1. YCu2 (P6/mmm): r2SCAN meta-GGA optical reflectivity R at 450 nm 41 %, optical reflectivity R at 550 nm 73 %, optical reflectivity R at 633 nm 79 %, optical reflectivity R at 650 nm 79 %
2. Ca5In2As6 (Pbam): r2SCAN + spin-orbit coupling electronic band gap at the r2SCAN+SOC level 0.60 eV
3. Nb2PdSe6 (#12): r2SCAN+rVV10 ΔHf -0.8 eV atom⁻¹
4. TiTa3C4 (#221): r2SCAN meta-GGA modulus of rigidity (G) 233 GPa, Young's modulus (Y) 564 GPa, Poisson ratio 0.21, density 12.2 g cm⁻³, B 323 GPa, universal anisotropy index A^U 0.16
5. La2Cu2Zn3 (C2/m): r2SCAN meta-GGA main component Vzz of the EFG tensor at La 15.0 ×10²¹ V/m², asymmetry parameter of the electric field gradient at La 0.37, La quadrupolar coupling constant CQ (absolute value) 74.9 MHz, highest La NQR frequency 15.8 MHz, main component Vzz of the EFG tensor at Cu 4.23 ×10²¹ V/m², asymmetry parameter of the electric field gradient at Cu 0.28
6. CaAsSe3 (#1): r2SCAN+rVV10 ΔHf -0.9 eV atom⁻¹
7. Zr3PtP (#63): r2SCAN meta-GGA width of the hyperbolic region 0.00 eV, average imaginary part of the interband relative permittivity (800–2500 nm) 40
8. RhPdAuSn (F-43m), 197Au Mössbauer spectrum: r2SCAN meta-GGA quadrupole splitting ΔEQ of Au 0.00 mm/s
9. Ca3Co2O6 (#15): r2SCAN+U cobalt 3d occupation number per atom 7.0, mean energy of the filled cobalt 3d states measured from the valence band edge -3.38 eV, oxygen 2p occupation number per atom 5.2, mean energy of the filled oxygen 2p states measured from the valence band edge -2.54 eV
10. Sc4Ir3In (#123): r2SCAN meta-GGA main component Vzz of the EFG tensor at Sc 1.10 ×10²¹ V/m², asymmetry parameter of the electric field gradient at Sc 0.76, Sc quadrupolar coupling constant CQ (absolute value) 5.84 MHz, highest Sc NQR frequency 1.17 MHz, main component Vzz of the EFG tensor at In 1.84 ×10²¹ V/m², asymmetry parameter of the electric field gradient at In 0.00
11. LaPt3Au9 (#12): r2SCAN meta-GGA plasma frequency 4.02 eV, Fermi velocity vF (rms) 6.61 ×10⁵ m/s, product of resistivity and mean free path 21.4 ×10⁻¹⁶ Ω m², smallest principal plasma frequency 3.33 eV, maximum Drude plasma frequency 4.45 eV, resistivity–mean free path product along the best axis 18.0 ×10⁻¹⁶ Ω m²
12. CoCr2TiO6 (#146): r2SCAN+U Bader partial charge averaged over Co sites 1.41 e, Bader partial charge averaged over Cr sites 1.88 e, Bader partial charge averaged over Ti sites 2.35 e, Bader partial charge averaged over O sites -1.25 e
13. Mg4Ag5 (#193): r2SCAN meta-GGA mean Mg Bader volume 6.4 Å³, mean Ag Bader volume 27.5 Å³
14. La4Ga2Si5 (#10): r2SCAN meta-GGA C46 2.2 GPa
15. Ca3Co4O9 (#1): r2SCAN+U Bader partial charge averaged over Ca sites 1.62 e, Bader partial charge averaged over Co sites 1.58 e, Bader partial charge averaged over O sites -1.24 e
16. MgCo(OH)2Cl2 (#156): r2SCAN+U+rVV10 Bader partial charge averaged over Mg sites 1.76 e, Bader partial charge averaged over Co sites 1.37 e, Bader partial charge averaged over O sites -1.38 e, Bader partial charge averaged over H sites 0.59 e, Bader partial charge averaged over Cl sites -0.78 e
17. Sc2CuGa3 (#69): r2SCAN meta-GGA gallium 4p occupation number per atom 2.5, centroid of the occupied Ga 4p PDOS (EF = 0) -3.08 eV
18. SrCa2LaAg4 (#166): r2SCAN meta-GGA CIELAB lightness 73, a* value -3, b* -3, C*ab 4
19. Sr2Pd3GaSn4 (#115): r2SCAN meta-GGA unscreened intraband plasma energy 4.79 eV, minimum unscreened plasma energy over polarizations 3.33 eV, lowest plasmon excitation energy 12.10 eV, −ε1/ε2 at 633 nm 0.60, solar absorptance αs (opaque) 37 %, luminous transmittance T_lum for a 10 nm thin film 36 %
20. Y3Ru2Ga4 (#12): r2SCAN meta-GGA imaginary part of the interband dielectric function at 0.5 eV 70, imaginary part of the interband dielectric function at 0.75 eV 52, imaginary part of the interband dielectric function at 1 eV 41, imaginary part of the interband dielectric function at 1.25 eV 29, imaginary part of the interband dielectric function at 1.5 eV 22, imaginary part of the interband dielectric function at 2 eV 17
21. VZn2Al8 (#12): r2SCAN meta-GGA Zn quadrupolar coupling constant CQ (absolute value) 2.66 MHz, highest Zn NQR frequency 0.753 MHz
22. Ra2P7I (#11): r2SCAN+rVV10 phosphorus 3p occupation number per atom 3.6, iodine 5p occupation number per atom 5.7, mean energy of the filled iodine 5p states measured from the valence band edge -2.75 eV
23. Y2CuIn (#123): r2SCAN meta-GGA optical reflectivity R at 450 nm 50 %, optical reflectivity R at 550 nm 49 %, optical reflectivity R at 633 nm 51 %, optical reflectivity R at 650 nm 52 %
24. Cs2Th(BO3)2 (R-3m): HSE06 hybrid DFT calculated bandgap 5.8 eV
25. SrAl2GeO6 (C2/c): r2SCAN meta-GGA Bader partial charge averaged over Sr sites 1.67 e, Bader partial charge averaged over Al sites 2.57 e, Bader partial charge averaged over Ge sites 2.48 e, Bader partial charge averaged over O sites -1.55 e
26. Cu2Au3 (#12): r2SCAN meta-GGA CIELAB lightness 83, a* value 2, b* 9, C*ab 9
27. TaSn2 (I4/mcm): r2SCAN meta-GGA position of the reflectivity dip 550 nm, reflectivity at the bottom of the spectral dip 48 %
28. C16H12N2O6Zn (#2): r2SCAN+rVV10 main component Vzz of the EFG tensor at Zn 4.88 ×10²¹ V/m², asymmetry parameter of the electric field gradient at Zn 0.50, Zn quadrupolar coupling constant CQ (absolute value) 14.4 MHz, highest Zn NQR frequency 4.13 MHz
29. SrFeCmHfO6 (#216): r2SCAN+U closest Fe–O contact distance 1.97 Å, closest Hf–O contact distance 2.03 Å, Cm–O nearest-neighbor distance 2.83 Å, closest Sr–O contact distance 2.83 Å
30. Y7Al (Fm-3m): r2SCAN meta-GGA CIELAB lightness 80, a* value 1, b* 8, C*ab 8
31. LaY2AlC (P4/mmm): r2SCAN meta-GGA main component Vzz of the EFG tensor at La -28.8 ×10²¹ V/m², asymmetry parameter of the electric field gradient at La 0.00, La quadrupolar coupling constant CQ (absolute value) 143 MHz, highest La NQR frequency 30.7 MHz, main component Vzz of the EFG tensor at Y -23.1 ×10²¹ V/m², asymmetry parameter of the electric field gradient at Y 0.07
32. Pd4Au3Ga2 (#12): r2SCAN meta-GGA Fermi-level DOS projected onto Pd 4d orbitals (per eV per Pd atom) 0.21, Fermi-level DOS projected onto Au 5d orbitals (per eV per Au atom) 0.092, Fermi-level DOS projected onto Ga 4s orbitals (per eV per Ga atom) 0.094, Fermi-level DOS projected onto Ga 4p orbitals (per eV per Ga atom) 0.31